{"compound": "gas-phase reaction TiBr(OMe)3 → TiBr(OMe)2 + OMe", "method": "PBE0-D3(BJ)", "Ti-O distance to the leaving ligand in the reactant [Å]": 1.767, "total Wiberg-Mayer bond order to the leaving ligand": 1.05, "relaxed force constant of the bond that breaks [N/m]": 384, "Bader charge on the leaving ligand in the reactant [e]": -0.54, "electronic dissociation energy to unrelaxed fragments [kJ/mol]": 440}
{"compound": "gas-phase reaction Ti(NMe2)4(OH2) → Ti(NMe2)4 + H2O", "method": "PBE0-D3(BJ)", "remark": "a ligand is only loosely held", "Ti-O distance to the leaving ligand in the reactant [Å]": 3.674, "total Wiberg-Mayer bond order to the leaving ligand": 0.00, "Bader charge on the leaving ligand in the reactant [e]": -0.04, "electronic dissociation energy to unrelaxed fragments [kJ/mol]": 34}
{"compound": "gas-phase reaction Ti(NMe2)2(OiPr)2 → Ti(NMe2)2(OiPr) + OiPr", "method": "PBE0-D3(BJ)", "Ti-O distance to the leaving ligand in the reactant [Å]": 1.805, "total Wiberg-Mayer bond order to the leaving ligand": 0.93, "relaxed force constant of the bond that breaks [N/m]": 317, "Bader charge on the leaving ligand in the reactant [e]": -0.60, "electronic dissociation energy to unrelaxed fragments [kJ/mol]": 469}
{"compound": "gas-phase reaction Ti(NMe2)3(dmae) → Ti(NMe2)3 + dmae", "system": "dmae: 2-dimethylaminoethoxo", "method": "PBE0-D3(BJ)", "Ti-O distance to the leaving ligand in the reactant [Å]": 1.853, "Ti-N distance to the leaving ligand in the reactant [Å]": 2.635, "total Wiberg-Mayer bond order to the leaving ligand": 0.98, "Bader charge on the leaving ligand in the reactant [e]": -0.60, "electronic dissociation energy to unrelaxed fragments [kJ/mol]": 520}
{"compound": "gas-phase reaction Ti(OMe)3(OtBu) → Ti(OMe)2(OtBu) + OMe", "method": "PBE0-D3(BJ)", "Ti-O distance to the leaving ligand in the reactant [Å]": 1.795, "total Wiberg-Mayer bond order to the leaving ligand": 0.95, "relaxed force constant of the bond that breaks [N/m]": 335, "Bader charge on the leaving ligand in the reactant [e]": -0.59, "electronic dissociation energy to unrelaxed fragments [kJ/mol]": 446}